Compound & Space group & System & Method & Remark & Result \\
\hline
Hf$_{3}$N$_{8}$TaZr$_{4}$ & No. 166 & titanium on the zirconium site (TiZr) (site 1 of 2), 1 out of 8 & PBEsol & - & substitution energy 0.43 eV \\
AlCuHg$_{2}$Te$_{4}$ & No. 31 & nickel on the aluminum site (NiAl), 1 out of 4 & r²SCAN & doubtful & substitution energy 1.76 eV \\
Sc2HfPt9 & P4/mmm & neutral Pt vacancy (site 4 of 4), 24-atom cell, from the pure elements & LDA & doubtful: it includes the strain energy of another functional's geometry & formation energy 2.66 eV \\
Pb2SeTe & R3m & (11-20) surface, 4.3 Å film & HSE06 & - & surface energy 0.22 J/m2 \\
MgScSe$_{2}$ & No. 160 & sulfur on the selenium site (SSe) (site 1 of 2), 1 out of 14 & r²SCAN & - & substitution energy -0.40 eV \\
In$_{2}$PSb & No. 164 & - & r²SCAN & - & lattice constant a 4.003 Å; lattice constant c 21.08 Å; density 6.511 g/cm³; mean distance to the nearest neighbour 2.835 Å; shortest distance between two atoms 2.692 Å \\
AlHf$_{5}$Sn$_{2}$ & No. 15 & neutral hafnium vacancy defect (VHf) (6-fold site), 32-site supercell, all Δμ = 0 relative to the elemental phases & r²SCAN+SOC & doubtful: it includes the strain energy of another functional's geometry & formation energy 2.08 eV \\
HfRu2FeC & P4/mmm & neutral Ru vacancy, 30-atom cell, from the pure elements & optPBE-vdW & doubtful: it includes the strain energy of another functional's geometry & formation energy 1.05 eV \\